Calculated properties

ordered W<sub>0.6</sub>Mo<sub>0.4</sub> (space group Fmmm), -0.75% uniaxial deformation along [001] by PBEsol -> density of states within about 0.2 eV of the Fermi level 0.526 states/eV per atom, uniaxial stress, positive in tension -2.821 GPa
Ba<sub>2</sub>Fe<sub>2</sub>OSe<sub>2</sub>H<sub>2</sub> (space group I4/mmm) by r2SCAN -> density 5.474 g/cm³, mean distance to the nearest neighbour 2.467 Å, lattice constant a 4.172 Å, lattice constant c 19.60 Å, mean distance from the H site to its 8 nearest neighbours 2.788 Å